{"compound": "defect chalcopyrite ZnGa2Se4", "system": "(101)-oriented surface", "method": "r2SCAN+rVV10", "γ_surf [J/m^2]": 0.62}
{"compound": "YBeSi", "space_group": "P63/mmc", "system": "(10-14) surface", "method": "PBEsol", "γ_surf [J/m^2]": 1.63}
{"compound": "W2MoTc", "space_group": "Fm-3m", "system": "(331) surface", "method": "PBEsol", "γ_surf [J/m^2]": 3.43}
{"compound": "rhombohedral (SF3)(BF4)", "space_group": "R3, rhombohedral", "system": "(0001)-oriented surface", "method": "r2SCAN+rVV10", "remark": "may be polar", "γ_surf [J/m^2]": 0.32}
{"compound": "orthorhombic Cu3PSe2S2", "space_group": "Pmn2_1, orthorhombic", "system": "(110)-oriented surface", "method": "r2SCAN+rVV10", "γ_surf [J/m^2]": 0.36}
{"compound": "Tl2SnTeS2", "space_group": "Cmcm", "system": "(061) surface", "method": "r2SCAN+rVV10", "γ_surf [J/m^2]": 0.27}
{"compound": "monoclinic MgZn5Be4S10", "space_group": "Cm, monoclinic", "system": "(110)-oriented surface", "method": "r²SCAN", "γ_surf [J/m^2]": 0.66}
{"compound": "cubic TiFeIrAl", "space_group": "F-43m, cubic", "system": "(331)-oriented surface, spin-paired calculation", "method": "r²SCAN", "remark": "may be polar", "γ_surf [J/m^2]": 3.14}
{"compound": "tetragonal PmCu2BS4", "space_group": "I-42m, tetragonal", "system": "(101)-oriented surface", "method": "r²SCAN", "γ_surf [J/m^2]": 0.66}
{"compound": "orthorhombic perovskite DyCoO3", "system": "(100)-oriented surface, spin-paired calculation", "method": "r2SCAN+U", "γ_surf [J/m^2]": 1.90}
{"compound": "hexagonal K3Ta3O6(BO3)2", "space_group": "P-62m, hexagonal", "system": "(10-11)-oriented surface", "method": "r²SCAN", "γ_surf [J/m^2]": 1.19}
{"compound": "Cd2Se3S", "space_group": "Pm", "system": "(110) surface", "method": "r2SCAN+rVV10", "γ_surf [J/m^2]": 0.40}
{"compound": "GaAl3As4", "space_group": "P63mc", "system": "(11-20) surface", "method": "r²SCAN", "γ_surf [J/m^2]": 0.73}
{"compound": "tetragonal ThSnS", "space_group": "P4/nmm, tetragonal", "system": "(110)-oriented surface", "method": "r2SCAN+rVV10", "γ_surf [J/m^2]": 1.14}
{"compound": "orthorhombic CaCuNiO4", "space_group": "Pnma, orthorhombic", "system": "(110)-oriented surface", "method": "r²SCAN", "γ_surf [J/m^2]": 1.35}
{"compound": "trigonal Zn5Te4Se", "space_group": "P3m1, trigonal", "system": "(10-10)-oriented surface", "method": "r2SCAN+rVV10", "γ_surf [J/m^2]": 0.39}
{"compound": "rhombohedral Mg3Ga3N5", "space_group": "R3m, rhombohedral", "system": "(0001)-oriented surface", "method": "r²SCAN", "remark": "may be polar", "γ_surf [J/m^2]": 1.70}
{"compound": "rhombohedral BaY2Be2As4", "space_group": "R-3m, rhombohedral", "system": "(10-17)-oriented surface", "method": "r2SCAN+rVV10", "γ_surf [J/m^2]": 0.63}
{"compound": "hexagonal WCrSi4", "space_group": "P6_422, hexagonal", "system": "(11-22)-oriented surface, spin-paired calculation", "method": "r²SCAN", "γ_surf [J/m^2]": 2.07}
{"compound": "tetragonal Mg6Ga2N", "space_group": "P4/mmm, tetragonal", "system": "(112)-oriented surface", "method": "r²SCAN", "γ_surf [J/m^2]": 0.92}
{"compound": "hexagonal PaB12", "space_group": "P6_3/mmc, hexagonal", "system": "(10-11)-oriented surface", "method": "r²SCAN", "γ_surf [J/m^2]": 2.48}
{"compound": "L12 PdCu3", "system": "(111)-oriented surface", "method": "r²SCAN", "γ_surf [J/m^2]": 1.51}
{"compound": "tetragonal HfTa2Sb", "space_group": "P4_2/mmc, tetragonal", "system": "(101)-oriented surface", "method": "r2SCAN+rVV10", "γ_surf [J/m^2]": 1.91}
{"compound": "orthorhombic Ti2WB4", "space_group": "Imm2, orthorhombic", "system": "(107)-oriented surface", "method": "r²SCAN", "γ_surf [J/m^2]": 3.60}